Computed values

GaAlAsSb (R3m), neutral Sb interstitial, 32-atom cell, from the pure elements
functional: r2SCAN
remark: doubtful
E<sub>form</sub>: 3.60 eV

orthorhombic Co<sub>6</sub>Ga<sub>5</sub>Al (Cmmm), neutral V<sub>Ga</sub> (site 2 of 3), vs. pure elements, 36 atoms/cell
functional: r2SCAN
E<sub>form</sub>: 1.67 eV

tetragonal Ca<sub>2</sub>LaAlN (P4/mmm), neutral V<sub>Al</sub>, vs. pure elements, 30 atoms/cell
functional: TM
remark: doubtful: it includes the strain energy of another functional's geometry
E<sub>form</sub>: 0.80 eV

orthorhombic TiIrGe (Pnma), neutral H<sub>i</sub>, vs. pure elements, 24 atoms/cell
functional: r²SCAN+rVV10
E<sub>form</sub>: 0.25 eV

monoclinic Ir (C2/m), neutral N<sub>i</sub>, vs. pure elements, 27 atoms/cell
functional: GAM
remark: doubtful: it includes the strain energy of another functional's geometry
E<sub>form</sub>: 4.49 eV

hexagonal Zr<sub>5</sub>Sn<sub>3</sub>Si (P6<sub>3</sub>/mcm), neutral Si<sub>Sn</sub>, vs. pure elements, 36 atoms/cell
functional: PBEsol
E<sub>form</sub>: -0.10 eV

trigonal KRuTeO<sub>6</sub> (P312), neutral V<sub>O</sub>, vs. pure elements, 27 atoms/cell
functional: HSE06
remark: not the ground state; doubtful: it includes the strain energy of another functional's geometry
E<sub>form</sub>: 2.06 eV

monoclinic Mg<sub>3</sub>CdZn<sub>2</sub>Se<sub>6</sub> (Cm), neutral Cd<sub>Zn</sub> (site 2 of 2), vs. pure elements, 36 atoms/cell
functional: r2SCAN
E<sub>form</sub>: 0.10 eV

trigonal B<sub>4</sub>P<sub>3</sub>As (P3m1), neutral V<sub>B</sub> (site 3 of 4), vs. pure elements, 32 atoms/cell
functional: PET-OMat-S (machine-learned potential)
E<sub>form</sub>: 1.89 eV

trigonal BaSrAg<sub>2</sub>Sb<sub>2</sub> (P-3m1), neutral V<sub>Sb</sub>, vs. pure elements, 24 atoms/cell
functional: r2SCAN
E<sub>form</sub>: 3.42 eV

tetragonal Ca<sub>2</sub>Ag<sub>3</sub>Ga<sub>4</sub>Al (P-4m2), neutral V<sub>Ag</sub> (5-fold site), vs. pure elements, 30 atoms/cell
functional: r²SCAN+rVV10
E<sub>form</sub>: 0.87 eV

In3Au3PdSn2 (P3m1), neutral In vacancy (4-fold site), 36-atom cell, from the pure elements
functional: MACE-MPA-0 (machine-learned potential)
remark: doubtful: the cell, or its vacuum, may be too small for this result
E<sub>form</sub>: 0.62 eV